formula	symmetry	system	functional	remark	result
polar orthorhombic (Pca21) Hf0.5Zr0.5O2 with Sc on 12.5% of the cation sites and Nb on 12.5% of the cation sites	-	stress-free, one quasi-random Hf12Zr12Sc4Nb4O64 cell, single domain, axis 1 the long one and 3 along the polarization as counted from fluorite	r2SCAN	not checked against measurements	stress-form piezoelectric constant (e33) -1.49 C/m²; stress-form piezoelectric constant (e31) -2.59 C/m²; stress-form piezoelectric constant (e32) -1.95 C/m²; stress-form piezoelectric constant (e15) -0.46 C/m²; stress-form piezoelectric constant (e24) 0.70 C/m²
H-terminated Si(001)-(2×1) under −1.5% biaxial strain	-	reaction H* + H* → H2(g) (recombinative desorption) at neighbouring atoms of two dimers in one row (Si-H and Si-H), 2.29 nm² cell	RPBE//r2SCAN+rVV10	not checked against measurements	net reaction energy to the desorbed, separated products 2.11 eV; ΔE(ads. products), pre-desorption reaction energy 2.13 eV; desorption energy of the volatile product -0.02 eV
NaCl-type AlN with 12.5% Ca and 12.5% Zr substitution on the cation sublattice	-	stress-free, one quasi-random Al36Ca6Zr6N48 cell	PBEsol	the same calculation in HSE06 missed its lab check	computed band gap (counting any defect levels) 1.4 eV
Si2N2O	Cmc21	N on O's site, charge +1, spin 1, about Cs symmetry, nucleus: Si with 1 O at 1.62 Å and 3 N at 1.71 to 1.74 Å, 4.17 Å from the atom with the most spin, mean of 2 alike	r2SCAN on HSE06 geometries	HSE06, which gave the structure, may spread the hole too far; the isotropic part lacks core polarization	²⁹Si Fermi contact term -2.40 MHz; anisotropic ²⁹Si hyperfine constant b (A∥ = a + 2b) -0.37 MHz
gas-phase reaction TiBr4 + H2O2 → Ti(OOH)Br3 + HBr	-	-	PW6B95-D3(BJ)//ωB97X-D3(BJ)	the same calculation in ωB97M-V missed its lab check on transition metals' reaction enthalpies	reaction enthalpy ΔH_r (298 K) -4.1 kJ mol⁻¹
monoclinic HfO2(001) ALD starting surface with 7.6 bridging hydroxyls (OH) per nm²	-	reaction O-H* + TaCl5 → O-TaCl4* + HCl (first ligand exchange), 1.06 nm² cell	HSE06-D3(BJ)//r2SCAN+rVV10	r2SCAN+rVV10 missed its lab check on barriers; a lower path may exist	activation energy from the adsorbed state 0.76 eV; saddle-point energy relative to the separated reactants -1.83 eV; overall activation energy, largest rise from any state to a later one, with desorption included 0.76 eV
the reaction Ir(C2H5)(CO)3* + H* → Ir(CO)3* + C2H6* on Ir(111)	-	-	rev-vdW-DF2	this method puts whole depositions too far uphill; a ligand is bound by another atom than usual	reaction energy for separately adsorbed reactants and products 0.17 eV
glassy In2O3	-	O atom (bonded to 3 In at 2.04 to 2.10 Å) (the 2nd highest in coupling of 3 such), defect-free, quenched sample 1	LAK on r2SCAN geometries	such values missed their lab check; a learned potential made the glass	¹⁷O quadrupole coupling constant (C_Q) 3.42 MHz
amorphous SiO_x network with stoichiometry x = 1.75 (represented by Si40O70)	-	reaction Si-O + HF → Si-F + H-O of one molecule with one Si-O bond, at the bond with the lowest transition state found	rev-vdW-DF2 on r2SCAN+rVV10 geometries	barely checked against measurements; the glass is a bond-switching model; probably about 0.2 eV too low, to judge by coupled cluster on molecules	reaction barrier measured from the molecule's most stable state beside the bond 0.60 eV
amorphous oxide of In and Ga in the atomic ratio 1:1	-	O atom (bonded to 4 In at 2.19 to 2.38 Å), defect-free, quenched sample 3	LAK on r2SCAN geometries	such values missed their lab check; a learned potential made the glass	¹⁷O quadrupole coupling constant (C_Q) -1.28 MHz
clean Pt(111) surface	-	reaction RuCpEt(CO)2 → Ru(C5H5)Et(CO)* + CO* (RuCpEt(CO)2 = dicarbonyl(cyclopentadienyl)(ethyl)ruthenium), 1.07 nm² cell	rev-vdW-DF2//r2SCAN+rVV10	r2SCAN+rVV10 missed its lab check on barriers; its electronic state is in doubt	activation barrier from the adsorbed state 0.35 eV; E_TS − E(separated reactants) -1.79 eV
aqueous Ge-H bond oxidation with AcOOH as the oxidant in the GeH(SiH3)2-H cluster used to model SiGe	-	3 further explicit waters, etchant at 1 mol/L, one-step oxidation	ωB97M-V/C-PCM//B3LYP-D4	this method missed its lab check; the change with temperature is unreliable; B3LYP-D4 and ωB97M-V disagree, so the saddle may be misplaced; probably too high, as this functional overestimates saddles with a long O-O bond; ωB97M-V's barriers for Ge and SiGe are far above those from measured etch rates	log10 of the pseudo-first-order Eyring rate constant per bond in s⁻¹ at 80 °C and 1 mol/L etchant -9.5
atomic O adsorbed on Ru(0001), with a quarter layer of O in hcp hollows (2×2)	-	coverage 0.99 per nm²	RPBE	not checked against measurements; a bond of the surface opens	adsorption energy, negative when adsorption is favourable -4.93 eV; binding energy relative to ½ O2 (negative = more stable than ½ O2) -2.03 eV
Cu2GeS3	Imm2	r2SCAN structure, axes a < c < b	r2SCAN	its Fermi surface is small, so slight doping could change this greatly; it has a gap, or nearly one, in some functional, so may be no metal	ballistic conductance per unit area across the (001) plane 0.00859 ×10¹⁵ S/m²; ballistic conductance per unit area across the (100) plane 0.0172 ×10¹⁵ S/m²; ballistic conductance per unit area across the (010) plane 0.00590 ×10¹⁵ S/m²; ballistic conductance per unit area across the (110) plane 0.0165 ×10¹⁵ S/m²; ballistic conductance per unit area across the (101) plane 0.0149 ×10¹⁵ S/m²; ballistic conductance per unit area across the (011) plane 0.00839 ×10¹⁵ S/m²
InGaZnO4	P2/m	nearest-neighbor Ga_Zn–O_i pair, Ga and Zn ordered in rows, charge -1, on the O site with 2 Ga at 1.89 to 1.90 Å and 2 Zn at 1.99 to 2.34 Å, atom: Zn with 6 O at 1.99 to 2.25 Å, 2.0 Å from the defect	r2SCAN ΔSCF	such values missed their lab check, which had only other elements	Zn 2p core-level shift relative to the perfect crystal -0.74 eV; initial-state component of the zinc 2p XPS chemical shift, referenced to the defect-free host -0.87 eV; final-state relaxation contribution to the Zn 2p BE shift from the perfect-lattice value 0.13 eV
clean Cu(111) surface	-	F atom (bonded to 3 Cu of the surface; one of 2 alike) of reacted F2 (split into 2 × F (on Cu)), coverage 1.14 per nm²	RPBE ΔSCF on r2SCAN+rVV10 geometries	its lab check passed, but had no case like this; other products may be lower	E_B(F 1s) (E_F = 0, calibrated to one experimental line) 683.04 eV
free pair of neutral technetium and palladium atoms	-	lowest electronic state found, head-on collision, by centre-of-mass energy	scalar-relativistic r2SCAN	not checked against measurements; r2SCAN's free Tc atom has a configuration that isn't the lowest in CCSD(T)	minimum approach distance at an energy of 1 eV 1.829 Å; minimum approach distance at an energy of 3 eV 1.752 Å; minimum approach distance at an energy of 10 eV 1.594 Å; minimum approach distance at an energy of 30 eV 1.380 Å; minimum approach distance at an energy of 100 eV 1.135 Å; minimum approach distance at an energy of 300 eV 0.914 Å
COOH on Si-terminated CoSi2(111)	-	-	rev-vdW-DF2	this method missed its lab check	formation energy relative to H2O(g), CH4(g) and H2(g) 1.28 eV
amorphous In-Ga-Zn oxide (In:Ga:Zn = 10:1:1)	-	O atom (bonded to 3 In and 1 Zn; to 2 In and 1 Zn without the defect; 2.65 Å from the defect) at interstitial H (charge -1; as H on metal; nearest metals Zn at 1.8 Å, In at 2.0 Å, In at 2.1 Å, Zn at 3.2 Å and In at 3.3 Å)	HSE06 on r2SCAN geometries	such values missed their lab check; a learned potential made the glass; usually not the lowest form at this charge	¹⁷O quadrupole coupling constant (C_Q) 2.56 MHz
amorphous oxide of Ga and Zn in the atomic ratio 1:1	-	Ga atom (neighbours O at 1.79, 1.83 and 1.85 Å; H at 1.70 Å; nearest metal Ga at 3.00 Å; 1.7 Å from the defect) at an O vacancy holding one H (charge 0; as H on metal; the missing O was bonded to 2 Ga and 1 Zn; nearest metals Ga at 1.6 Å, Ga at 1.9 Å, Zn at 2.5 Å, Zn at 3.0 Å and Zn at 3.3 Å)	r2SCAN	not checked against measurements; a learned potential made the glass; this method's Ga and In couplings were 30 to 70% too small in two measured radicals; the isotropic part lacks core polarization; this form is never the stable one in HSE06	a_iso for ⁶⁹Ga 205 MHz; smallest-magnitude principal value of the ⁶⁹Ga hyperfine tensor 186 MHz; ⁶⁹Ga hyperfine coupling A_yy (intermediate-magnitude principal value) 186 MHz; ⁶⁹Ga hyperfine principal value (largest in magnitude) 244 MHz
Ge (Fd-3m) with Ga on 1.56% of the Ge sites (6.8×10²⁰ cm⁻³)	-	periodic array of neutral dopants, at the undoped r2SCAN lattice, no spin-orbit coupling, conduction band edge taken at L	TASK on r2SCAN geometries	not checked against measurements	VBM position above E_F 0.355 eV; height of the conduction-band minimum (CBM) above the Fermi energy 1.113 eV
amorphous SiO2 with 4.1 OH/nm²	-	reaction Mo(CO)6 → Mo(CO)5* + CO at a full inhibitor layer of HCOOH (bound by HCOOH + OH* → CHO2* + H2O; 4.1 per nm²), 1.45 nm² cell, gas at 10 Pa	transition-state theory on HSE06-D3(BJ)//r2SCAN+rVV10	not checked against measurements; an unconfirmed saddle; one patch of a glass that a learned potential made; the separated products may be too high; the slab has a lower form; with estimated vibrations	log10 of net reaction events per site per second at 150 °C, disregarding competing reactions -10.6; log10 of net reaction events per site per second at 250 °C, disregarding competing reactions -8.5; log10 of net reaction events per site per second at 350 °C, disregarding competing reactions -7.1
diamond-cubic Ge	Fd-3m	interstitial F next to interstitial H, in its lowest form at each charge	DD-r2SCAN	-	P_min (q = 0), lowest principal value of the elastic dipole tensor P_ij (P > 0 for expansion) 7.7 eV; intermediate eigenvalue of the elastic dipole tensor in charge state 0 (positive for lattice expansion) 7.7 eV; largest principal value of the elastic dipole tensor in charge state 0 (positive for lattice expansion) 11.6 eV
zinc-blende BP	F-43m	O on P's site, charge +1, no free-carrier scattering, 1e20 defects/cm³	HSE06 (partly with r2SCAN force constants) + T-matrix and Boltzmann transport	the same calculation in r2SCAN missed its lab check on dopants that give free carriers	lattice thermal conductivity κ_L at 300 K in the mass-only approximation for defect scattering 432 W/(m K); phonon thermal conductivity at 300 K with defect-induced force-constant changes but no mass difference 216 W/(m K)